Calculated properties

1. monoclinic BaCa2F7 (space group C2/m): r2SCAN shifted to the HSE06 gap real refractive index (589 nm) 0.99
2. monoclinic Li3CrV4O8 (space group C2/m): r2SCAN+U shifted to the HSE06 gap real refractive index (589 nm) 1.43